{"formula": "MgCd₃Te₄", "sg": "Cm", "case": "+2.4% biaxial strain in the (010) plane, other dimensions held", "xc": "DFT-PBEsol", "calculated VBM–CBM gap [eV]": 0.83}
{"formula": "WReS₃Se", "case": "ultrathin sheet", "xc": "DFT-r2SCAN", "average DOS within approximately ±0.2 eV of the Fermi level [states/eV per atom]": 0.421}
{"formula": "GaAlO3", "sg": "Cm", "case": "-0.75% biaxial strain in the (001) plane", "xc": "PET-OMat-S (machine-learned potential)", "mean atomic volume [Å³ per atom]": 10.2}
{"formula": "Pb₃Zr₂HfO₉", "sg": "Pm", "xc": "DFT-HSE06", "calculated lowest direct band-gap energy E_dir [eV]": 3.956}
{"formula": "CoNiCu", "sg": "P3m1", "xc": "DFT-PBEsol", "remark": "doubtful: it includes the strain energy of another functional's geometry", "E_f [eV atom⁻¹]": 0.07}
{"formula": "chalcopyrite BeGeAs₂", "xc": "MS2", "mean atomic volume [Å³ per atom]": 19.7}
{"formula": "Ti4CN3", "sg": "C2/m", "xc": "DFT-PBEsol", "lattice parameter a [Å]": 9.919, "unit-cell parameter b [Å]": 2.987, "lattice constant c [Å]": 5.173, "calculated density [g cm⁻³]": 5.400, "mean NN distance [Å]": 2.105, "angle β between the conventional lattice vectors a and c [deg]": 100.0}
{"formula": "ruthenium metal", "case": "+0.5% biaxial strain in the (0001) plane", "xc": "optB88-vdW", "remark": "without LO-TO splitting", "highest-frequency Γ mode without LO–TO splitting [cm^-1]": 253}
{"formula": "LiBaBiTeO₆", "sg": "F4̄3m", "xc": "SevenNet-l3i5 (machine-learned potential)", "softest optical mode frequency at q = 0 (negative if unstable) [cm^-1]": -240.9}
{"formula": "titanium mononitride", "case": "+3% biaxial strain in the (001) plane", "xc": "DFT (LDA)", "calculated VBM–CBM gap [eV]": 0.00, "measured": "unstrained TiN (rock-salt (B1), Fm-3m): band gap 0 eV (a metal, no gap)"}
{"formula": "ScGaN2", "sg": "Pmmn", "xc": "HSE03", "calculated VBM–CBM gap [eV]": 2.46}
{"formula": "TaNbO₅", "sg": "Pm", "xc": "DFT (LDA)", "remark": "doubtful", "reciprocal of the direction-averaged inverse hole effective mass [m_e]": 2.138}